{"compound": "hexagonal ZrSe₂ (zirconium selenide)", "space_group": "No. 186", "method": "optB86b-vdW", "net moment [μB per atom]": 0.0}
{"compound": "orthorhombic HfTiN (hafnium titanium nitride)", "space_group": "No. 31", "method": "r²SCAN", "net moment [μB per atom]": 0.0}
{"compound": "monoclinic Rb₄Y₂CdHfO₈", "space_group": "No. 12", "method": "r2SCAN+rVV10", "net moment [μB per atom]": 0.0}
{"compound": "hexagonal AlPO₄", "space_group": "No. 168", "method": "r²SCAN", "net moment [μB per atom]": 0.0}
{"compound": "tetragonal LaVO₄ (lanthanum vanadium oxide)", "space_group": "No. 88", "method": "HSE06", "net moment [μB per atom]": 0.0}
{"compound": "orthorhombic Sc₂Co₃Si₄ (scandium cobalt silicide)", "space_group": "No. 64", "method": "r²SCAN", "net moment [μB per atom]": 0.0}
{"compound": "monoclinic TiNb₆MoO₂₀ (titanium niobium molybdenum oxide)", "space_group": "No. 6", "method": "rev-vdW-DF2", "net moment [μB per atom]": 0.0}
{"compound": "monoclinic Nb-Pd-Pt-Au compound Nb₇Pd₁₄PtAu₅", "space_group": "No. 8", "method": "r²SCAN", "net moment [μB per atom]": 0.0}
{"compound": "La2FeIr2", "space_group": "Cmce", "method": "r²SCAN", "net moment [μB per atom]": 0.0}
{"compound": "monoclinic LaDyO₂Cl₂", "space_group": "No. 11", "method": "r2SCAN+rVV10", "remark": "4f moments left out", "net moment [μB per atom]": 0.0}
{"compound": "NiIr2O6", "space_group": "P321", "method": "r²SCAN", "net moment [μB per atom]": 0.2}
{"compound": "SmYGe2", "space_group": "Pmn21", "method": "r²SCAN", "remark": "4f moments left out", "net moment [μB per atom]": 0.0}
{"compound": "orthorhombic FeB₂ (iron boride)", "space_group": "No. 62", "method": "r²SCAN", "net moment [μB per atom]": 0.0}
{"compound": "Hg2TaF6", "space_group": "P-31m", "method": "r2SCAN+rVV10", "net moment [μB per atom]": 0.0}
{"compound": "tetragonal CaFeO₄ (calcium iron oxide)", "space_group": "No. 88", "method": "r2SCAN+U", "net moment [μB per atom]": 0.0}
{"compound": "KNaSnS3", "space_group": "Pnma", "method": "r²SCAN", "net moment [μB per atom]": 0.0}
{"compound": "BaSr2Mg2Cu2P4", "space_group": "P-3", "method": "HSE06", "net moment [μB per atom]": 0.0}
{"compound": "orthorhombic CsAc₂CuTeSe₃", "space_group": "No. 63", "method": "r2SCAN+rVV10", "net moment [μB per atom]": 0.0}
{"compound": "ThSbF", "space_group": "P-6m2", "method": "r2SCAN+rVV10", "net moment [μB per atom]": 0.0}
{"compound": "tetragonal Sc₂₇GeN₂₄", "space_group": "No. 123", "method": "r²SCAN", "net moment [μB per atom]": 0.0}
{"compound": "trigonal SnGe₆As", "space_group": "No. 164", "method": "r2SCAN+rVV10", "net moment [μB per atom]": 0.0}
{"compound": "orthorhombic HgGaGeI", "space_group": "No. 51", "method": "HSE06+D3", "net moment [μB per atom]": 0.0}
{"compound": "orthorhombic EuB₂O₄", "space_group": "No. 56", "method": "HSE06", "remark": "the magnetic order is undecided", "net moment [μB per atom]": 1.0}
{"compound": "tetragonal Ta₃Co₂Sb₂ (tantalum cobalt antimonide)", "space_group": "No. 139", "method": "r²SCAN", "net moment [μB per atom]": 0.0}
{"compound": "pseudocubic Si₃P₄", "space_group": "No. 215", "method": "LAK", "net moment [μB per atom]": 0.0}
{"compound": "tetragonal CaScSb (calcium scandium antimonide)", "space_group": "No. 129", "method": "PBEsol", "remark": "the magnetic order is undecided", "net moment [μB per atom]": 0.2}
{"compound": "cubic Ba₃B₂N₄", "space_group": "No. 221", "method": "r²SCAN", "net moment [μB per atom]": 0.0}
{"compound": "tetragonal MnScN (manganese scandium nitride)", "space_group": "No. 123", "method": "r²SCAN", "remark": "the magnetic order is undecided", "net moment [μB per atom]": 0.2}
{"compound": "trigonal ordered Cd₀.₂₅Zn₀.₇₅O", "space_group": "No. 156", "method": "r²SCAN", "net moment [μB per atom]": 0.0}
{"compound": "tetragonal Sr₃MgOs₂Si₃ (strontium magnesium osmium silicide)", "space_group": "No. 129", "method": "PBEsol", "net moment [μB per atom]": 0.0}
{"compound": "rhombohedral Pd₂Te₃ (palladium telluride)", "space_group": "No. 166", "method": "r2SCAN+rVV10", "net moment [μB per atom]": 0.0}
{"compound": "trigonal NaSc₃Ga₄Hf₂N₁₀", "space_group": "No. 156", "method": "r²SCAN", "net moment [μB per atom]": 0.0}